Simulation summary

Hf2Ta2S5Se3 (space group P3m1) (at 1.5 GPa) was studied in r2SCAN+D3(BJ), where its change in volume equals -3.648 %.
Within r2SCAN meta-GGA, W3N (space group P6322) (at 3 GPa) is found to have a change in volume of -0.838 %.
Within r2SCAN meta-GGA, Rb₄PtAs₂ (space group R-3m) (under an applied pressure of 1.5 GPa) is found to have a change in volume of -7.598 %.
C₂₀H₁₄N₂O₈ (space group P-1) (under an applied pressure of 8 GPa) was studied in r2SCAN+D3(BJ), where its change in volume equals -19.73 %.
TaV₇ (space group I4/mmm) (under an applied pressure of 4 GPa) was studied in r2SCAN meta-GGA, where its change in volume equals -2.012 %.
Within DFT (PBEsol), Pb₄Sn₂Se₅Te (space group P3m1) (under an applied pressure of 6 GPa) is found to have a change in volume of -8.996 %.
Within r2SCAN meta-GGA, YRu₂Cd₃ (space group P6/mmm) (under an applied pressure of 10 GPa) is found to have a change in volume of -7.103 %.
Within r2SCAN meta-GGA, Ba2CaCu2Tl2O8 (space group I4/mmm) (at 8 GPa) is found to have a change in volume of -6.891 %.
sulphur (space group I4/mmm) (under an applied pressure of 3 GPa) was studied in r2SCAN+D3(BJ), where its change in volume equals -8.596 %.
Rh₈CuNi (space group P4/mmm) (under an applied pressure of 4 GPa) was studied in r2SCAN meta-GGA, where its change in volume equals -1.487 %.
Within r2SCAN meta-GGA, gallium bismide (space group I4/m) (under an applied pressure of 4 GPa) is found to have a change in volume of -6.904 %.
Sr2Ca2Bi2Se (space group I4/mmm) (at 4 GPa) was studied in r2SCAN meta-GGA, where its change in volume equals -8.925 %.
Within r2SCAN meta-GGA, Pt₃Pd₂Cu (space group P-3m1) (under an applied pressure of 3 GPa) is found to have a change in volume of -1.290 %.
Within HSE06+D3, CB₄Cl₆O (space group R3m) (under an applied pressure of 1 GPa) is found to have a change in volume of -10.60 %.
Within HSE06+D3, carbon dioxide (space group Pbcn) (under an applied pressure of 1.5 GPa) (remark: doubtful: two programs disagree under rVV10) is found to have a change in volume of -12.76 %.
Within r2SCAN meta-GGA, Ni₈AuInSn₂ (space group P3m1) (under an applied pressure of 8 GPa) is found to have a change in volume of -4.403 %.
Within r2SCAN meta-GGA, ZrSnSe₂S₂ (space group P-4) (under an applied pressure of 4.5 GPa) is found to have a change in volume of -17.56 %.
Sc8Fe3RuPd4 (space group I4/mmm) (at 12 GPa) was studied in r2SCAN meta-GGA, where its change in volume equals -7.621 %.
Lu₈O₈H₇F (space group R3m) (under an applied pressure of 20 GPa) was studied in HSE06 hybrid DFT, where its change in volume equals -11.53 %.
Within r2SCAN+D3(BJ), ZrTiSe₂Te₂ (space group P3m1) (under an applied pressure of 1.5 GPa) is found to have a change in volume of -4.410 %.
Within HSE06 hybrid DFT, Al₅P₂As₃ (space group I-4m2) (under an applied pressure of 4 GPa) is found to have a change in volume of -4.351 %.
Within r2SCAN meta-GGA, TaMo8 (space group I4/mmm) (at 3 GPa) is found to have a change in volume of -1.103 %.
Ti₅Te₄ (space group I4/m) (under an applied pressure of 1 GPa) was studied in r2SCAN meta-GGA, where its change in volume equals -1.389 %.
Within DFT (PBEsol), Tl4MnSnF12 (space group R-3m) (at 6 GPa) is found to have a change in volume of -15.47 %.